First-principles data

formula, system, theory, remark, ferroelectric switching barrier [meV per formula unit]
wurtzite GaN with Be on 16.7% of the cation sites and Ti on 16.7% of the cation sites, "stress-free, one quasi-random Ga32Be8Ti8N48 cell, uniform polarization reversal through the layered hexagonal structure", HSE06 on r²SCAN+rVV10 geometries, not checked against measurements, 313.4